Calculated properties

formula, symmetry, system, method, remark, result
atomic Si on the Ru(10-11) surface, -, "1.5 Si atoms/nm², most stable site", rev-vdW-DF2, this method missed its lab check on pure metals, "binding energy of Si relative to bulk Si, negative if exothermic -1.82 eV"
Al(N(CH3)2)3 adsorbed on Al/Sc-terminated Al3Sc(111) precovered with 2.0 acac per nm², -, "2.03 nm² cell, acac: acetylacetonate", RPBE//rev-vdW-DF2, "a rough estimate, and no saddle; the path's top lies elsewhere", "E_barrier for adlayer penetration, from the gas phase 3.80 eV"
"initially bare InP(110), after adsorbing 2.7 I per nm²", -, "reaction HI(g) → I(surface) + 1/2 H2(g), 1.47 nm² cell", r²SCAN+rVV10, "this method missed its lab check on metals; a rebuilt layer, which a real surface needn't reach", "cumulative average reaction energy up to this coverage, starting from zero -1.40 eV"
wurtzite GaN, P63mc, "F on the N site paired with Li on the Ga site (FN–LiGa), charge +1, spin 1/2, about Cs symmetry, nucleus: Ga with 4 N at 1.94 to 1.95 Å, 4.39 Å from the atom with the most spin, mean of 2 alike", DD-PBE0 on HSE06 geometries, the isotropic part lacks core polarization, ⁶⁹Ga isotropic hyperfine coupling -8.78 MHz; ⁶⁹Ga anisotropic hyperfine parameter b (A∥ = a + 2b) 0.99 MHz